Computed values

Within PBEsol ΔSCF on r²SCAN+rVV10 geometries, a surface O atom (bonded to Ga and In, and to Al of the adsorbate; 0.4 Å below the adsorbate-free surface's top heavy atom) beside the adsorbed product of the step O-AlMe(OiPr)* + H2O → O-Al(OH)(OiPr)* + CH4 (earlier: AlMe2(OiPr) monomer binds at O-H and loses Me as CH4) on amorphous InGaZnO4 with 6.9 OH per nm² (coverage 0.86 per nm²) (remark: its lab check passed, but had no case like this; one small patch, and a learned potential made the glass; the surface is metastable, as it has a lower form; the product may have lower forms) is found to have an O 1s core-electron binding energy (CEBE) from the adsorbate-free substrate's vacuum level on a scale anchored to one measured line of 535.19 eV and a binding energy offset of the oxygen 1s photoemission peak from the substrate's own peak of 0.54 eV. Within ωB97M-V//ωB97X-D3(BJ), the gas-phase dissociation Al(CH2tBu)Cl2 → Al(CH2tBu)Cl + Cl (remark: not checked against measurements) is found to have a bond dissociation energy at 0 K of 5.18 eV. Within DFT (r2SCAN), silicon-vacancy-assisted migration of silicon-site boron in silicon-I (path: the lowest for long-range travel, charge -1) (remark: a rival form or path lies close; this method missed its lab check) is found to have a lowest principal value of the elastic dipole difference, saddle point minus orientation-averaged ground state (positive = expansive) of -19.8 eV, a ΔP_2 (ΔP_1 ≤ ΔP_2 ≤ ΔP_3), principal values of the saddle-point elastic dipole minus the orientation-averaged ground-state dipole, positive = expansive of -4.2 eV and a max. principal value of the migration dipole tensor, transition state minus orientational average of the ground state (> 0 for expansion) of 5.9 eV. Within r²SCAN-D4//ωB97X-D3(BJ), the reaction ReCl₂(g) + e⁻ → ReCl(g) + Cl⁻(g) (remark: not checked against measurements; a ground state's spin is unsure) is found to have a 0 K thermochemical threshold energy of 1.20 eV. Within ωB97M-V/C-PCM//B3LYP-D4, the Si–N bond-breaking reaction between OH⁻ and SiF₂-NH in the Si3N4 model ring SiF₂NH(SiH₂NH)₂ under aqueous conditions (with 3 extra explicit water molecules and 1 M etchant, via an associative route) (remark: this method missed its lab check) is found to have a ΔG of the reactant complex vs. separated reactants (25 °C) of 24.8 kJ mol⁻¹, a ΔG‡(TS1) vs. separated reactants (Si–O formation, 25 °C) of 50.6 kJ mol⁻¹, a free energy of intermediate 1 (adduct) at 25 °C with respect to the separated reactants of -31.0 kJ mol⁻¹, a Gibbs free energy of the second transition state (H transfer) relative to the separated reactants at 25 °C of 8.9 kJ mol⁻¹, a Gibbs free energy of the second intermediate (adduct) relative to the separated reactants at 25 °C of 3.5 kJ mol⁻¹ and a Gibbs free energy of the product complex relative to the separated reactants at 25 °C of -85.6 kJ mol⁻¹. Within rev-vdW-DF2, SiFN(CH₃)₂* dissociation to SiN(CH₃)₂* + F* over the hexagonal MoSi₂(101̄1) surface with Si termination (remark: not checked against measurements) is found to have a ΔE_rxn (species adsorbed separately) of 0.16 eV. A C atom (in C4H10AlO4; bonded to 3 H and C; one of 2 alike) of the adsorbed product of the step O-AlMe(OiPr)* + O3 → O-Al(OiPr)(CH2-OOOH)* (earlier: AlMe2(OiPr) monomer binds at O-H and loses Me as CH4) on (101) surface of α-cristobalite SiO₂ with a single-silanol density of 4.9 nm⁻² (areal coverage of 0.61 per square nanometer) was studied in r²SCAN ΔSCF on r²SCAN+rVV10 geometries (remark: not checked against measurements; the product may have lower forms), where its C 1s CLS (zero at C attached to 3 H and C in gas-phase Me2AlOiPr) equals -0.33 eV, its initial-state part of the C 1s shift (relative to C bonded to 3 H and C in gaseous AlMe2(OiPr)) equals 0.38 eV and its final-state (screening) part of the C 1s shift (relative to C bonded to 3 H and C in gaseous AlMe2(OiPr)) equals -0.71 eV. Within ωB97X-D3(BJ), gaseous Mo(CO)(PH3) (name: carbonyl(phosphine)molybdenum) (remark: a ground state's spin is unsure; the neutral has a lower form) is found to have a Hirshfeld partial charge on molybdenum of 0.26 e, a charge on the carbonyl ligand from Hirshfeld population analysis of -0.35 e, a Hirshfeld charge on PH3 of 0.09 e, an integrated spin density on the Mo atom (Hirshfeld partitioning) of 1.93, a Hirshfeld spin population of the CO ligand of -0.04 and a phosphine ligand Hirshfeld spin population of 0.10. Within r²SCAN ΔSCF on r²SCAN+rVV10 geometries, a surface Ir atom (bonded to H and 9 Ir, and to B of the adsorbate; 0.1 Å above the adsorbate-free surface's top heavy atom; one of 2 alike) beside reacted B2H6 (split into B2H3 (on Ir) and 3 × H (on Ir)) on pristine Ir(111) (areal coverage of 0.98 per square nanometer) (remark: its lab check passed, but had no case like this; other products may be lower) is found to have an Ir 4f7/2 core-level binding energy (CLBE, Fermi-level reference, aligned to one measured peak) of 60.55 eV, a binding energy offset of the iridium 4f7/2 photoemission peak from the substrate's own peak of -0.26 eV, an initial-state contribution to the Ir 4f7/2 core-level shift relative to the substrate peak of -0.47 eV and a final-state relaxation term in BE(Ir 4f7/2) − BE(substrate Ir 4f7/2) of 0.21 eV. MoCl5 adsorbed on a full inhibitor layer of trichloro(propyl)silane (bound by Si(nPr)Cl3 → SiC3H7* + 3 Cl*; 2.0 per nm²), less one molecule per cell, on bare Mo(110) (1.54 nm² cell) was studied in r²SCAN+rVV10 (remark: the inhibitors move aside, over an unknown barrier; the reference layer relaxed to a lower form), where its nearest-neighbour distance from the molecule's Cl to surface Mo equals 2.47 angstrom, its min. d(Mo···Mo) between adsorbate and surface equals 2.59 angstrom, its vertical distance of the precursor's Mo above the undisturbed layer's highest heavy atom equals -2.0 angstrom and its total Bader charge of the adsorbed molecule equals -1.80 e. Ti_i (intralayer) in free-standing monolayer 2H-WSe₂ was studied in r²SCAN+rVV10 (remark: the same atoms are lower as another defect; such values missed their lab check), where its (1−/2−) defect level above the top of the valence band equals 2.33 eV, its (1−/2−) defect level below the bottom of the conduction band equals -0.63 eV and its (-1/-2) charge transition level relative to the vacuum level equals -3.01 eV. Within DFT (PBEsol), interstitial B at the C54-TiSi₂(001)/Ti-terminated TiN(111) coincidence interface (solute density one per 1.38 nm², 7:19 coincidence cell, 4.2° rotation, TiN strained by -3.1% and -3.6%, cell setting with a shortest and c longest) (remark: the same calculation in r2SCAN missed its lab check; an idealized interface, with no sites tried inside the TiN; the host has moments that may be an artifact; the interface was relaxed in a higher electronic state; the conductor would break within itself first) is found to have a change in Griffith work of interfacial separation per solute atom (Rice-Wang, negative if embrittling), solute on the TiN fracture surface of 1.29 eV. Within r²SCAN+rVV10//rev-vdW-DF2, the reaction RuCp2* + H* → Ru(Cp)* + CpH* on Ru(10-11) (remark: the same calculation in rev-vdW-DF2 missed its lab check; the path may rise further; a lower path, on which other bonds change too, may exist; only an estimate, as no saddle converged) is found to have an E_TS − E_IS, with the reactants adsorbed separately as the initial state of 1.64 eV. Zr-doped Pca21 HfO₂, 50% of cation sites, with (100)-layered dopants occupying adjacent cation planes in sequence (Hf₁₆Zr₁₆O₆₄ supercell, zero stress) was studied in hybrid DFT (HSE06), where its mean static dielectric constant at fixed strain equals 22.7, its low-frequency dielectric constant along [100], the long axis, at constant strain equals 19.6, its κ along b (static, fixed strain) equals 24.6 and its static dielectric tensor component ε_33 at fixed strain, with 3 along the polar axis c equals 23.8. Within detailed balance with unit sticking on r²SCAN+rVV10//rev-vdW-DF2, adsorbed SiF₃CH₃ on Si-terminated NbSi₂(101̄2) (remark: the same calculation in rev-vdW-DF2 missed its lab check on binding energies) is found to have a log10(k_des/s⁻¹) at 200 °C of 12.4, a log10(k_des/s⁻¹) at 300 °C of 12.8 and a log10(k_des/s⁻¹) at 400 °C of 13.1. Within ωB97X-D3(BJ), the product complex of the gas-phase protolysis Ru(C2H5)Cp(CO)2 + HCl → Ru(C2H5)Cl(CO)2 + CpH (singlet state) is found to have a relative entropy at 298 K and 1 bar (vs. separated reactants) of -147.0 J/(mol K) and a Hirshfeld charge of the first reactant fragment of 0.29 e.